- Co2P2O7 (space group C2/m), (110) surface, 5.0 Å film: PBEsol ionisation energy 5.68 eV
- akimotoite (MgSiO3), Zr(Mg) defect, 1 in 8: PBEsol total spin magnetic moment of the cell 2 μB, largest on-site spin moment 0.864 μB
- La2In2Zn2TeSe5 (space group Pm): HSE06 mean nearest-neighbour distance of Te 2.651 Å, mean nearest-neighbour distance of Se 2.684 Å
- Ni6SnTeSe (space group #107): MACE-MPA-0 (machine-learned potential) (remark: without LO-TO splitting) highest phonon wavenumber at q = 0 (without LO–TO splitting) 236 1/cm
- SrAlVO5 (space group #15), neutral v(V) defect, 32-atom cell, from the pure elements: PBEsol E_form 12.32 eV
- TaVO5 (space group P-1): vdW-DF (remark: doubtful: it includes the strain energy of another functional's geometry) formation enthalpy -2.83 eV atom⁻¹
- Nb4W5Mo (space group #123), (110) face, 9.0 Å film: PBEsol (remark: doubtful) density of states within about 0.2 eV of the Fermi energy 0.751 states/eV per atom
- Sr4BiP2 (space group I-42d), Eu substituting for Sr, 1 in 16: r2SCAN density of states within about 0.4 eV of the Fermi energy 0.793 states/eV per atom, DOS spin polarization near E_F 18.08 %, total spin magnetic moment of the cell 5.753 μB, largest on-site spin moment 6.655 μB